Calculated properties

Q: What does DFT-r2SCAN give for an O atom (bonded to 1 In, 1 Ga and 2 Zn; 2.57 Å from the defect) at interstitial H (charge -1; as H on metal; nearest metals Zn at 1.8 Å, Zn at 2.0 Å, Ga at 2.0 Å, Ga at 2.8 Å and Zn at 3.1 Å) in melt-quenched amorphous InGaZnO₄ (quench rate 3 K/ps) (remark: not checked against measurements; a learned potential made the glass; usually not the lowest form at this charge; without the cell's charged background, about 0.2 eV higher per unit of positive charge; with the core hole its sign may differ)?
A: The O 1s XPS binding energy shift (initial-state approximation) referenced to the mean of all O sites in the defect-free film is -0.31 eV and the initial-state O 1s core-level shift (CLS) from the same atom's binding energy in the pristine structure is -0.23 eV.